SiC [F-43m], O on C's site at the C core of the 90° Shockley partial, Burgers vector 1/6⟨112⟩, line along ⟨110⟩, glide plane (111), core structure: glide set, with the double-period reconstruction, one defect per 12.3 Å of line
functional: dielectric-dependent r2SCAN hybrid on r2SCAN geometries
remark: the same calculation in r2SCAN missed its lab check in Si
Eb to the dislocation (Eb > 0 attractive), EF at midgap, q_core = 0, q_bulk = +2: 2.09 eV

InP [F-43m], Si dopant on the P sublattice at the In-core Lomer dislocation (pure edge), Burgers vector 1/2⟨110⟩, line along ⟨110⟩, glide plane (001), core structure: 5/7 ring, one defect per 16.7 Å of line
functional: r²SCAN
remark: this method missed its lab check in Si; the core shifts or is rebuilt, so it depends on the defects' spacing; the crystal between the cell's cores is strongly sheared
defect–dislocation interaction energy at defect charge q = 0, with attraction counted as positive: 0.98 eV

GaAs [F-43m], B on Ga's site at the As core of the perfect 60° dislocation, Burgers vector 1/2⟨110⟩, line along ⟨110⟩, glide plane (111), core structure: glide set, with a 5/7 ring and a single period, one defect per 16.0 Å of line
functional: r²SCAN
remark: this method missed its lab check in Si
defect–dislocation interaction energy, attraction counted as positive, Fermi energy 0.16 eV above the valence band edge: 0.62 eV
defect–dislocation interaction energy, attraction counted as positive, Fermi energy 0.72 eV above the valence band edge: 0.62 eV

Ta [Im-3m], S_Ta at the 71° mixed 1/2⟨111⟩ dislocation, b = 1/2⟨111⟩, line direction ⟨111⟩, slip plane (110), defect spacing of 8.5 Å along the line
functional: r2SCAN on PBEsol geometries
remark: this method missed its lab check
defect–dislocation binding energy, positive for attraction: 1.85 eV

AlSb [F-43m], Te on Sb's site at the Sb core of the 90° Shockley partial, Burgers vector 1/6⟨112⟩, line along ⟨110⟩, glide plane (111), core structure: glide set, with the double-period reconstruction, one defect per 17.5 Å of line
functional: dielectric-dependent r2SCAN hybrid on r2SCAN geometries
remark: the same calculation in r2SCAN missed its lab check in Si; the core shifts or is rebuilt, so it depends on the defects' spacing; includes the potential of a charged line, which depends on the cell
Eb to the dislocation (Eb > 0 attractive), EF at midgap, q_core = -2, q_bulk = +1: 1.09 eV

Mo [Im-3m], Fe_Mo at the 71° mixed 1/2⟨111⟩ dislocation, b = 1/2⟨111⟩, line direction ⟨111⟩, slip plane (110), defect spacing of 8.1 Å along the line
functional: GGA-PBEsol
remark: the same calculation in r2SCAN missed its lab check in other metals
defect–dislocation binding energy, positive for attraction: 1.04 eV

Si [Fd-3m], Mo interstitial at the perfect 60° dislocation, Burgers vector 1/2⟨110⟩, line along ⟨110⟩, glide plane (111), core structure: glide set, with a 5/7 ring and its core atoms paired along the line, one defect per 15.4 Å of line
functional: HSE06 on r2SCAN geometries
remark: the same calculation in r2SCAN missed its lab check
defect–dislocation interaction energy, attraction counted as positive, Fermi energy 0.23 eV above the valence band edge: 0.51 eV
defect–dislocation interaction energy, attraction counted as positive, Fermi energy 0.73 eV above the valence band edge: 0.37 eV

AlAs [F-43m], interstitial Zn at the Al core of the 30° Shockley partial, Burgers vector 1/6⟨112⟩, line along ⟨110⟩, glide plane (111), core structure: glide set, with its core atoms paired along the line, one defect per 16.1 Å of line
functional: dielectric-dependent r2SCAN hybrid on r2SCAN geometries
remark: the same calculation in r2SCAN missed its lab check in Si; includes the potential of a charged line, which depends on the cell
defect–dislocation interaction energy at defect charge q = +2, with attraction counted as positive: 1.10 eV

GaN [P6_3mc], copper interstitial at an a-type edge dislocation threading along [0001], Burgers vector 1/3⟨11-20⟩, line along [0001], glide plane (1-100), core structure: 8 ring, one defect per 10.4 Å of line
functional: dielectric-dependent r2SCAN hybrid on r2SCAN geometries
remark: the same calculation in r2SCAN missed its lab check in Si; the clean core has a lower form, which was corrected for; the core shifts or is rebuilt, so it depends on the defects' spacing
defect–dislocation interaction energy at defect charge q = +1, with attraction counted as positive: 4.38 eV

ZnO [P6_3mc], interstitial Cu at the threading screw (c-type) dislocation, [0001] Burgers vector, [0001] line, energetically preferred core among those found, defect–defect distance along the line 10.4 Å
functional: HSE06 on r2SCAN geometries
remark: the same calculation in r2SCAN missed its lab check in Si
defect–dislocation interaction energy at defect charge q = +1, with attraction counted as positive: 2.66 eV

BAs [F-43m], Au_B substitutional defect at a 90° Shockley partial with As core, Burgers vector 1/6⟨112⟩, line along ⟨110⟩, glide plane (111), core structure: glide set, with the double-period reconstruction, one defect per 13.5 Å of line
functional: HSE06 on r2SCAN geometries
remark: the same calculation in r2SCAN missed its lab check in Si; the core shifts or is rebuilt, so it depends on the defects' spacing; includes the potential of a charged line, which depends on the cell
dislocation binding energy (positive = attractive), EF at 46% of the gap above the VBM, charge -2 at the core and -1 in the bulk: 3.50 eV
defect–dislocation interaction energy at defect charge q = -2, with attraction counted as positive: 4.01 eV

Nb [Im-3m], Si on Nb's site at the 1/2⟨111⟩ 71° mixed dislocation, Burgers vector 1/2⟨111⟩, line along ⟨111⟩, glide plane (110), one defect per 8.5 Å of line
functional: GGA-PBEsol
remark: the same calculation in r2SCAN missed its lab check in other metals
defect–dislocation binding energy, positive for attraction: 0.74 eV

Al [Fm-3m], substitutional Cr on the Al site at the 1/2⟨110⟩ 60° dislocation, b = 1/2⟨110⟩, line direction ⟨110⟩, slip plane (111), defect spacing of 8.5 Å along the line
functional: GGA-PBEsol
remark: the same calculation in r2SCAN missed its lab check
defect–dislocation binding energy, positive for attraction: 0.15 eV

Ge [Fd-3m], F interstitial at the 90° Shockley partial dislocation, Burgers vector 1/6⟨112⟩, line along ⟨110⟩, glide plane (111), core structure: glide set, with the single-period reconstruction, one defect per 16.1 Å of line
functional: r²SCAN
remark: this method missed its lab check in Si; the clean core has a lower form, which was corrected for
defect–dislocation interaction energy, attraction counted as positive, Fermi energy 0.02 eV above the valence band edge: 0.66 eV
defect–dislocation interaction energy, attraction counted as positive, Fermi energy 0.25 eV above the valence band edge: 0.66 eV

Au [Fm-3m], P on Au's site at the 1/2⟨110⟩ 60° dislocation, Burgers vector 1/2⟨110⟩, line along ⟨110⟩, glide plane (111), one defect per 8.7 Å of line
functional: GGA-PBEsol
remark: the same calculation in r2SCAN missed its lab check in other metals
defect–dislocation binding energy, positive for attraction: 0.27 eV

AlN [P6_3mc], Be_Al at an (a+c)-type threading mixed dislocation, Burgers vector b = 1/3⟨11-23⟩, ξ ∥ [0001], glide plane (1-100), most stable core structure found, defect spacing of 10.0 Å along the dislocation line
functional: r²SCAN
remark: this method missed its lab check in Si; may not be converged with the cell's size
defect–dislocation interaction energy, attraction counted as positive, Fermi energy 0.9 eV above the valence band edge: 2.36 eV
defect–dislocation interaction energy, attraction counted as positive, Fermi energy 3.58 eV above the valence band edge: 2.09 eV